First-principles data

| Crystal | Space group | System | Functional | Remark | Result |
|---|---|---|---|---|---|
| vapor-phase ligand metathesis of WO$_{2}$Cl$_{2}$ with SiH$_{2}$I$_{2}$ giving WO$_{2}$ClI and SiH$_{2}$ClI | - | - | PBE0-D3(BJ)//ωB97X-D3(BJ) | not checked against measurements | activation enthalpy at 298 K (from separated reactants, singlet path) 82.8 kJ/mol |
| α-cristobalite SiO$_{2}$(101) surface with 4.9 single silanol groups per nm² | - | band of the C-C stretch of CH bonded to two C and Hf (the higher in wavenumber of 2 such; 2 modes per cell) at the reacting site after the step O-Hf(C5H5)(NMe2)(OH)* + H2O → O-Hf(C5H5)(OH)2* + HNMe2 (earlier: HfCp(NMe2)3 binds at O-H and loses NMe2 as HNMe2, then H2O replaces the grafted group's NMe2 with OH, releasing HNMe2), cell area 1.6 nm² | r2SCAN+rVV10 | such values missed their lab check in r2SCAN+rVV10; the product may have lower forms | harmonic wavenumber (intensity-weighted mean) 1387 cm-1; harmonic wavenumber with D in place of H 1356 cm-1 |
| clean tetragonal W$_{2}$N(001) with the β-Mo$_{2}$N structure | - | ordered monolayer of the thiol C4H10S (R-SH → RS* + ½ H2, R = butyl), 5.46 × 10¹⁴ molecules/cm², 1 per cell | BEEF-vdW on rev-vdW-DF2 geometries | not checked against measurements | work function of the uncoated surface 4.18 eV |
| CO on 1 ML H-capped 4H-SiC(000-1) (one H atop each top C) | - | non-dissociative adsorption, θ = 1.02 nm⁻² | ωB97M-V//r2SCAN+rVV10 | not checked against measurements | adsorption energy (negative if bound) -0.11 eV |
| bilayer of WSiGeN4 (N-Ge-N-W-N-Si-N from the bottom) on WSiGeN4 (N-Si-N-W-N-Ge-N from the bottom) in AbBcBbA BaAcAaB stacking | - | stacking sequence read from the bottom up, capital letters denote anions | HSE06 on r2SCAN+rVV10 geometries | not checked against measurements | valence band maximum relative to the vacuum above (at Γ) -5.228 eV; share of the valence band maximum on layer 1 from the bottom 50 %; share of the valence band maximum on layer 2 from the bottom 50 %; conduction band minimum relative to the vacuum above (at K) -3.129 eV; share of the conduction band minimum on layer 1 from the bottom 50 %; share of the conduction band minimum on layer 2 from the bottom 50 % |
| carbon-doped InAlP$_{2}$ (P-4m2) with [C_In] = 1.4×10²¹ cm⁻³ (12.5% of that sublattice) | - | ordered alloy, neutral dopant supercell, cell not relaxed after doping (undoped r2SCAN lattice), m site, no spin-orbit | LAK on r2SCAN geometries | not checked against measurements; another form is close in energy, and other methods may prefer it | energy of the conduction valley at 0.21 of the way from Γ to Z relative to the band edge (undoped host) 0.137 eV; change on doping in the energy of the conduction valley at 0.21 of the way from Γ to Z relative to the band edge -0.011 eV; energy of the conduction valley at R relative to the band edge (undoped host) 0.324 eV |
| the aqueous cleavage of the In-As bond of In(OH)2(H2O)-AsH2 (a cluster model of InAs) by water | - | 1 further explicit water, in pure water, hydrolysis | ωB97M-V/C-PCM//B3LYP-D4 | this method missed its lab check; the change with temperature is unreliable; the metal has fewer neighbors than in many solids, so may react far more easily than its film; the metal may hold too few waters; ωB97M-V's barriers on metals are below measured ones | log10 of the Eyring rate per bond in s⁻¹ (80 °C, in pure water) -5.0; log10 of the Eyring rate per bond in s⁻¹ (160 °C, in pure water) -2.8 |
| TS for the abstraction SiH$_{3}$N(CH$_{3}$)$_{2}$ + NH$_{2}$ → SiH$_{3}$N(CH$_{2}$)(CH$_{3}$) + NH$_{3}$ in the gas phase | - | doublet-state reaction | ωB97X-D3(BJ) | - | magnitude of the imaginary frequency 1377 cm-1; total Hirshfeld charge on the first reactant's atoms 0.10 e; net spin population on the first reactant's atoms 0.42 |
| TS for gas-phase activation of H$_{2}$O by IrH(PF$_{3}$)$_{3}$ via oxidative addition to form IrH$_{2}$(OH)(PF$_{3}$)$_{3}$ | - | S = 0 pathway | ωB97X-D3(BJ) | - | magnitude of the imaginary frequency 1370 cm-1; total Hirshfeld charge on the first reactant's atoms 0.09 e |
| β-Si$_{3}$N$_{4}$(0001) with surface densities of 6.0 NH$_{2}$/nm² and 6.0 NH/nm² | - | etch step (*N)2(*NH)Si(NH2) + HF(g) + HF(g) → (*N)(*NH)SiF(NH2) + *NH + HF(g) (HF breaking the Si-N back bond (to *N), with a second HF as the proton's relay), 1.50 nm² surface cell | HSE06-D3(BJ)//r2SCAN+rVV10 | not checked against measurements | reaction energy (from the separated reactants to the separated products) 0.71 eV; reaction energy (from the separated reactants to the separated products, at the best site found) -0.21 eV; reaction energy (from the separated reactants to the adsorbed products, before desorption) 0.44 eV |
| F_O in amorphous In-Ga-Zn-O (In:Ga:Zn = 1:1:4) | - | O site with d(O–Ga) = 1.82 Å and d(O–Zn) = 1.90, 1.94 Å in the defect-free cell | DD-PBE0 | a learned potential made the glass; not checked against measurements; one site in one model | Fermi level, counted upwards from the conduction band minimum, at which the ion takes two electrons and parts into a neutral O vacancy and a distant ion (charge +1) 0.19 eV |
| rutile TiO2 with 2 Al for Ti and 1 O vacancy in 8 formula units | - | lowest arrangement found, (101) film strained 50% of the way to the lattice of IrO2, space group P1 | r2SCAN+rVV10 | not checked against measurements; the film keeps a shear from its dopants' order | strain imposed on the film's plane through the basal lattice constant (positive if tensile) -0.66 %; strain imposed on the film's plane through lattice constant c (positive if tensile) 3.51 % |
| phosphorus vacancy near the heterointerface of pseudomorphic In$_{0.5}$Ga$_{0.5}$P grown on GaAs(001) | - | 0.7 Å deep in In$_{0.5}$Ga$_{0.5}$P from interface 1, site coordinated by 3 Ga and 1 In | r2SCAN | one site in one model; the same calculation in HSE06 missed its lab check | effective correlation energy U (charge +2) -0.31 eV; effective correlation energy U (charge +1) 1.03 eV |
| monoclinic Ga$_{2}$O$_{3}$ | - | oxygen-site carbon neighboring gallium-site hafnium, most stable configuration of each charge state | DD-r2SCAN | the pair may not be bound; not checked against measurements | lowest principal value of the elastic dipole (positive if it expands the crystal) (charge +1, Fermi level at the valence band top) 0.8 eV; middle principal value of the elastic dipole (positive if it expands the crystal) (charge +1, Fermi level at the valence band top) 18.7 eV; highest principal value of the elastic dipole (positive if it expands the crystal) (charge +1, Fermi level at the valence band top) 20.3 eV |
| amorphous In-Ga-Zn-O (In:Ga:Zn = 3:2:1) | - | Zn atom (bonded to 3 O and 1 H; to 4 O without the defect; 1.66 Å from the defect) at an O vacancy holding one H (charge -1; as H on metal; the missing O was bonded to 1 In, 1 Ga and 2 Zn; nearest metals Ga at 1.8 Å, Zn at 1.8 Å, In at 2.4 Å, Zn at 2.4 Å and Ga at 2.6 Å) | LAK on r2SCAN geometries | such values missed their lab check; a learned potential made the glass; it may ionize in a larger cell; metals trap two of the electrons, and in HSE06 such forms are almost never as stable as charge +1; the sign means little, as η is near 1 | quadrupole coupling C_Q of ⁶⁷Zn 16.7 MHz |
| ordered InAs$_{0.25}$P$_{0.75}$ | P-43m | palladium interstitial defect, ordered phase of the alloy | r2SCAN+rVV10 | - | Bader charge of the Pd atom (defect charge +1) -0.17 e; Bader charge of the Pd atom (defect charge 0) -0.25 e |